At the r2SCAN+rVV10 level, C$_{12}$H$_{8}$MnN$_{2}$O$_{4}$ in C2/c, #15 shows an electron effective mass of 1.70 electron masses.
At the r2SCAN+U level, SrCrF$_{6}$ in R$\bar{3}$, #148 shows an electron effective mass of 11.00 electron masses.